Computed values

## (001)Si/SiO2 structure, Si atom (bonded to 4 O at 1.60 to 1.63 Å; bonded to the added O; 3.1 Å into the amorphous SiO2 from the interface) at a Si dangling bond (backed by three O) with added OH (charge 0; 2.6 Å into the amorphous SiO2 from the interface) in a stack
r²SCAN ΔSCF on HSE06 geometries results
remark: atoms' shifts narrowly missed their lab check; one small model of the interface; the frozen core made Si's shifts 12% too large in test molecules; includes this model's interface dipole
Si 2p binding energy shift with respect to the average in the interior of defect-free silicon: 3.95 eV